First-principles data

Ba2LuBiO6 in Fm-3m / r²SCANh / calculated energy band gap: 3.36 eV